First-principles data

| Crystal | Case | Theory | Remark | NQCC C_Q for ¹⁷O [MHz] |
|---|---|---|---|---|
| amorphous InGaZnO4 of low density (5.24 g/cm³) | O atom (bonded to 3 In and 1 Zn; 2.54 Å from the defect) at an O vacancy holding two H (charge 0; as two H on metals; the missing O was bonded to 2 In and 2 Zn; nearest metals In at 1.9 Å, In at 2.2 Å, Zn at 2.3 Å, Zn at 2.3 Å and Ga at 3.4 Å) | HSE06 on r²SCAN geometries | such values missed their lab check; a learned potential made the glass | 1.87 |